Simulation summary

With r²SCAN, we obtain for rhombohedral Sr₃Sb₂O₆ [No. 148] a bulk modulus of 72 GPa.
With r2SCAN+rVV10, we obtain for rhombohedral Sn₄Se₇ [No. 148] an energy of formation of -0.42 eV/atom.
With r²SCAN, we obtain for triclinic Ca₅CdWO₆F₆ [No. 1] a hole self-trapping energy of 1.12 eV and a depth of the self-trapped hole's level of 2.60 eV.
With G₀W₀@r2SCAN, before the exciton, we obtain for cubic K₁₂SiTe₃F₁₀ [No. 229] a calculated band gap by G0W0, before the exciton of 4.85 eV.
With r2SCAN+rVV10, we obtain for monoclinic K₅As₄ [No. 5] a calculated band gap of 0.00 eV.
Calculations on trigonal PaNb₂₇V₂₆C₅₄ [No. 164] with PBEsol yield a volume of 10.1 Å³/atom.
Calculations on SrMgSbCl [P63mc] with HSE06 yield a complexity factor of the holes in HSE06 of 1.8, a hole mass in HSE06, in the lightest direction of 0.29 mₑ, a hole mass in HSE06, in the heaviest direction of 4.16 mₑ, a least vertical distance from the holes' band to the next, near its edge, in HSE06 of 0.00 eV, an assured complexity factor of the holes in HSE06 of 1.8 and an assured density-of-states mass of the holes in HSE06 of 0.61 mₑ.
With HSE06, we obtain for tetragonal GaPaO₄ [No. 88] an energy of formation of -3.01 eV/atom.
With r2SCAN+rVV10, we obtain for CsTi24B24O8N8 [P-6m2] a volume of 10.4 Å³/atom.
With HSE06, we obtain for tetragonal RhVO₄ (rhodium vanadate) [No. 109] a calculated band gap of 1.45 eV.
With r²SCAN, we obtain for triclinic SrLa₃Cr₂Ru₂O₁₂ [No. 1] (species: H2) an energy given off on taking up H2 of 1.61 eV per molecule and a mass that the first step takes up as H2 of 0.30 %.
Calculations on Nb7VN12 [Pm] with r²SCAN yield a bulk modulus of 316 GPa.
With r2SCAN+rVV10, we obtain for tetragonal AgBiS₂ (silver bismuth sulfide) [No. 123] a net moment of 0.00 μB/atom.
With r2SCAN+rVV10, we obtain for SrCaBe2O4 [I-4] a shear modulus of 58 GPa and a Young's modulus of 153 GPa.
Calculations on Hg2ZnTe3 [Cc] with r2SCAN+rVV10 yield a volume of 32.3 Å³/atom.
Calculations on MoNi4Cu2Pb [I-4m2] with r²SCAN yield a mean surface energy of the equilibrium shape of 0.68 J/m², a share of the equilibrium shape on its main form of face of 74 %, a flatness of the equilibrium shape of 5.7, an elongation of the equilibrium shape of 1, a sphericity of the equilibrium shape of 0.59 and a formation energy of a 5 nm particle of 0.167 eV per atom.
With r²SCAN, we obtain for kotoite-type cadmium orthoborate an electronic permittivity by r2SCAN of 3.51.
With r²SCAN, we obtain for monoclinic Nb₇Pd₁₄PtAu₅ [No. 8] a net moment of 0.00 μB/atom.
Calculations on Hf11N12 [R-3m] with r2SCAN+rVV10 yield a density of 13.15 g/cm³, an energy above competing phases of 63 meV/atom, a cohesive energy of 7.63 eV/atom and a states at Fermi level of 0.11 per eV per atom.
With r²SCAN, we obtain for trigonal Ti₇V₂Sn₂C₈ [No. 156] a density of 5.80 g/cm³, an energy above competing phases of 51 meV/atom, a cohesive energy of 6.55 eV/atom and a states at Fermi level of 0.30 per eV per atom.
Calculations on a (1 0 0)-oriented surface of monoclinic Sr₁₅HgSn₈O₃₂ [No. 6] with r²SCAN yield a surface energy of 1.03 J/m2.
Calculations on a (1 0 0)-oriented surface of orthorhombic Cu₅MnSe₄ [No. 74] with r²SCAN yield a surface energy of 0.43 J/m2.
With r2SCAN+rVV10, we obtain for orthorhombic Zn(NH₂)F [No. 25] a density of 3.66 g/cm³, an energy above competing phases of 29 meV/atom and a cohesive energy of 3.46 eV/atom.
With r²SCAN, we obtain for tetragonal BeGa₂GeAs₄ [No. 121] a volume of 21.2 Å³/atom.